According to scalar-relativistic PBE0, an isolated system of one neutral magnesium atom and one neutral aluminum atom (different orbitals for different spins, lowest state found) (remark: unlike r2SCAN's) has a net number of unpaired spins (2 Å apart) of 1.